Calculated properties

1. bare Au(111) substrate, ordered monolayer of the thiol C11H24OS (R-SH → RS* + ½ H2, R = 11-hydroxyundecyl), 1-molecule cell, 4.58 molecules/nm²: r2SCAN+rVV10 on rev-vdW-DF2 geometries (remark: not checked against measurements; without the herringbone reconstruction) work function of the uncoated surface 5.25 eV
2. TiN (space group No. 225), periodically ordered alloy containing 1 W_Ti per 8 Ti lattice sites, neutral Ti7WN8 cell of symmetry Fm-3m, in tension along [100], other stresses relaxed: DFT (r2SCAN) true tensile stress (at 13.6% tensile strain) 34.0 GPa, true tensile stress (at 15% tensile strain) 33.8 GPa, true tensile stress (at 17.5% tensile strain) 32.8 GPa
3. 2H-AlN, N-B pair (N<sub>i</sub>–B<sub>Al</sub>), charge +2, Cs symmetry, local vibrational mode: the 2nd highest of 5: DFT (r2SCAN) harmonic wavenumber 1134 cm-1, harmonic wavenumber (¹⁰B in place of ¹¹B at the defect's B) 1170 cm-1
4. Be dissolved interstitially in amorphous silicon nitride SiN:H with 20% H, in the 0 charge state, mean over the most stable site of each cell: DFT (r2SCAN) (remark: not checked against measurements; the glass is a bond-switching model; the glass settled further in some cells; the guest binds to a flaw of the glass in some cells) solution energy (against bulk Be) -1.40 eV, solution energy (against a free Be atom) -5.20 eV